## La2 Mg1 Mn1 O6 (space group R3̄)
HSE06 with independent particles results
Abbe number from the HSE06 band structure: 26.2
HSE06 high-frequency dielectric constant in the independent-particle approximation: 4.60
optical absorption coefficient at 193 nm (HSE06 bands): 41.33 per μm